Compound	Space group	Functional	Formation enthalpy [eV atom⁻¹]
tetragonal Cu$_3$NiZr$_4$	P4/mmm, no. 123	r²SCAN	-0.2